Compound & Theory & Segregation energy per defect [eV] & Boundary energy [J/m²] & Excess volume [Å] \\
\hline
Ru(10$\bar{1}$1) GB in a 2× supercell with one S_Ru at the expanded site and another at the compressed site & PET-MAD (a learned potential) & -0.314 & 0.0171 & 1.13 \\